Calculated properties

We ran r2SCAN+rVV10 on Mg(XeF$_{2}$)$_{2}$(AsF$_{6}$)$_{2}$ (space group Pbam, no. 55) and found that its As NQCC (absolute value) is 36.9 MHz, its highest nuclear quadrupole resonance frequency of arsenic is 18.9 MHz, its electric field gradient (EFG) V$_{zz}$ at xenon nuclei is 256 ×10²¹ V/m², its quadrupole asymmetry parameter for xenon is 0.01, its Xe NQCC (absolute value) is 707 MHz and its highest nuclear quadrupole resonance frequency of xenon is 353 MHz.
We ran r2SCAN on Sc$_{3}$Sb$_{2}$S (space group P$\bar{3}$m1, no. 164) and found that its S NQCC (absolute value) is 4.24 MHz and its highest nuclear quadrupole resonance frequency of sulfur is 2.12 MHz.
We ran r2SCAN on Ho3Ni6Al2 (space group Im-3m) and found that its Al NQCC (absolute value) is 7.54 MHz and its highest nuclear quadrupole resonance frequency of aluminum is 2.26 MHz.
When the lanthanum nickel zinc antimonide La$_{2}$Ni$_{4}$ZnSb$_{3}$ (space group P$\bar{4}$m2, no. 115) is calculated with r2SCAN, the Zn NQCC (absolute value) is 2.11 MHz and the highest nuclear quadrupole resonance frequency of zinc is 0.633 MHz.
We ran r2SCAN on BaMgSn2 (space group Pnma) and found that its Mg NQCC (absolute value) is 3.08 MHz and its highest nuclear quadrupole resonance frequency of magnesium is 0.896 MHz.
We ran r2SCAN on intermetallic Ti$_{6}$MoPd (space group I4/mmm, no. 139) and found that its Pd NQCC (absolute value) is 38.6 MHz and its highest nuclear quadrupole resonance frequency of palladium is 11.6 MHz.
We ran r2SCAN on intermetallic VMnRu (space group I4mm, no. 107) and found that its Mn NQCC (absolute value) is 11.5 MHz, its highest nuclear quadrupole resonance frequency of manganese is 3.46 MHz, its electric field gradient (EFG) V$_{zz}$ at ruthenium nuclei is -1.96 ×10²¹ V/m², its quadrupole asymmetry parameter for ruthenium is 0.00, its Ru NQCC (absolute value) is 21.8 MHz and its highest nuclear quadrupole resonance frequency of ruthenium is 6.53 MHz.
When the barium magnesium manganese sulfide BaMgMnS$_{3}$ (space group Cmcm, no. 63) is calculated with r2SCAN, the Mg NQCC (absolute value) is 1.48 MHz, the highest nuclear quadrupole resonance frequency of magnesium is 0.443 MHz, the electric field gradient (EFG) V$_{zz}$ at manganese nuclei is -2.20 ×10²¹ V/m², the quadrupole asymmetry parameter for manganese is 0.15, the Mn NQCC (absolute value) is 17.6 MHz and the highest nuclear quadrupole resonance frequency of manganese is 5.24 MHz.
We ran r2SCAN on the rhodium indium germanide RhInGe (space group P$\bar{6}$2m, no. 189) and found that its Ge NQCC (absolute value) is 12.1 MHz and its highest nuclear quadrupole resonance frequency of germanium is 1.98 MHz.
When NaTl$_{2}$AsI$_{6}$ (space group R3, no. 146) is calculated with r2SCAN+rVV10, the As NQCC (absolute value) is 3.79 MHz and the highest nuclear quadrupole resonance frequency of arsenic is 1.90 MHz.
When bismuth trioxide (space group R$\bar{3}$c, no. 167) is calculated with r2SCAN, the O NQCC (absolute value) is 3.01 MHz and the highest nuclear quadrupole resonance frequency of oxygen is 0.896 MHz.
When Cs2RbUCl6 (space group Pmmn) is calculated with r2SCAN+U, the Rb NQCC (absolute value) is 8.68 MHz and the highest nuclear quadrupole resonance frequency of rubidium is 4.86 MHz.
We ran r2SCAN+U on the calcium bismuth iron oxide CaBiFe$_{2}$O$_{6}$ (space group I4mm, no. 107) and found that its Bi NQCC (absolute value) is 286 MHz, its highest nuclear quadrupole resonance frequency of bismuth is 47.7 MHz, its electric field gradient (EFG) V$_{zz}$ at iron nuclei is 2.61 ×10²¹ V/m² and its quadrupole asymmetry parameter for iron is 0.66.
When intermetallic In$_{7}$GaBi$_{2}$ (space group C2/c, no. 15) is calculated with r2SCAN+rVV10, the Bi NQCC (absolute value) is 147 MHz and the highest nuclear quadrupole resonance frequency of bismuth is 23.0 MHz.
When RaYCuFeO$_{5}$ (space group P4mm, no. 99) is calculated with r2SCAN+U, the Cu NQCC (absolute value) is 40.7 MHz, the highest nuclear quadrupole resonance frequency of copper is 20.3 MHz, the electric field gradient (EFG) V$_{zz}$ at iron nuclei is -0.76 ×10²¹ V/m² and the quadrupole asymmetry parameter for iron is 0.00.
When the calcium hafnium platinum phosphide Ca$_{2}$HfPt$_{7}$P$_{3}$ (space group I$\bar{4}$m2, no. 119) is calculated with r2SCAN, the Hf NQCC (absolute value) is 152 MHz and the highest nuclear quadrupole resonance frequency of hafnium is 32.5 MHz.
We ran r2SCAN+U on the zinc nickel fluoride ZnNiF$_{6}$ (space group R$\bar{3}$, no. 148) and found that its Ni NQCC (absolute value) is 0.650 MHz, its highest nuclear quadrupole resonance frequency of nickel is 0.325 MHz, its electric field gradient (EFG) V$_{zz}$ at fluorine nuclei is 23.3 ×10²¹ V/m² and its quadrupole asymmetry parameter for fluorine is 0.22.
When intermetallic SmZn$_{2}$Al$_{2}$ (space group I4/mmm, no. 139) is calculated with r2SCAN, the Al NQCC (absolute value) is 5.36 MHz and the highest nuclear quadrupole resonance frequency of aluminum is 1.61 MHz.
When intermetallic SrMgAl (space group Imm2, no. 44) is calculated with r2SCAN, the Al NQCC (absolute value) is 3.43 MHz and the highest nuclear quadrupole resonance frequency of aluminum is 1.00 MHz.
We ran r2SCAN+U on KNaV$_{4}$O$_{9}$·2H$_{2}$O (space group C2/c, no. 15) and found that its Na NQCC (absolute value) is 3.42 MHz and its highest nuclear quadrupole resonance frequency of sodium is 1.71 MHz.
When intermetallic LaMg$_{5}$Pd$_{2}$ (space group Immm, no. 71) is calculated with r2SCAN, the Pd NQCC (absolute value) is 54.1 MHz and the highest nuclear quadrupole resonance frequency of palladium is 16.1 MHz.
We ran r2SCAN+U on NiCoGeO$_{4}$ (space group P4$_{1}$22, no. 91) and found that its Co NQCC (absolute value) is 21.6 MHz, its highest nuclear quadrupole resonance frequency of cobalt is 4.47 MHz, its electric field gradient (EFG) V$_{zz}$ at germanium nuclei is 2.10 ×10²¹ V/m², its quadrupole asymmetry parameter for germanium is 0.75, its Ge NQCC (absolute value) is 9.97 MHz and its highest nuclear quadrupole resonance frequency of germanium is 1.59 MHz.
When CsVPS$_{5}$ (space group P$\bar{1}$, no. 2) is calculated with r2SCAN+rVV10, the V NQCC (absolute value) is 5.76 MHz, the highest nuclear quadrupole resonance frequency of vanadium is 1.23 MHz, the electric field gradient (EFG) V$_{zz}$ at phosphorus nuclei is -2.33 ×10²¹ V/m² and the quadrupole asymmetry parameter for phosphorus is 0.55.
We ran r2SCAN on Mn$_{4}$InGeC$_{2}$ (space group P$\bar{6}$m2, no. 187) and found that its Ge NQCC (absolute value) is 59.6 MHz, its highest nuclear quadrupole resonance frequency of germanium is 9.94 MHz, its electric field gradient (EFG) V$_{zz}$ at carbon nuclei is 0.65 ×10²¹ V/m² and its quadrupole asymmetry parameter for carbon is 0.00.